Simulation summary

Task: estimate the r2SCAN ΔSCF on r2SCAN+rVV10 geometries result for a surface Ge atom (bonded to H and 2 Ge, and to F of the adsorbate; 1.5 Å below the adsorbate-free surface's top heavy atom) beside reacted XeF2 (split into Xe (with no bond to the surface) and 2 × F (on Ge)) on (2×1)-reconstructed Ge(100) surface with one Ge–OH and one Ge–H per dimer, all Ge–OH on the same side of the row (adsorption density 0.78 nm⁻²) (remark: its lab check passed, but had no case like this; a 3p hole stands in for the 3d one; other products may be lower).
Answer: Ge 3d5/2 core ionization energy (relative to the vacuum level of the surface with no adsorbate, calibrated using one experimental peak) 34.73 eV, ΔBE(Ge 3d5/2) vs. the substrate peak 0.89 eV, initial-state Ge 3d5/2 chemical shift referenced to the substrate signal 0.37 eV and Ge 3d5/2 final-state shift vs. the substrate line 0.52 eV